Calculated properties

| crystal | theory | remark | energy of reaction with all species adsorbed separately [eV] |
|---|---|---|---|
| cyclo[C(CH2CH3)(SiI3)CHCHCHCH]* → EtCp* + SiI3* on Ni/Si-terminated NiSi(111) | optB88-vdW//rev-vdW-DF2 | not checked against measurements | -1.67 |